[GAM] monoclinic Cs2Pb2STe2 (010) (C2/m), 10.5 Å film: calculated band gap = 1.29 eV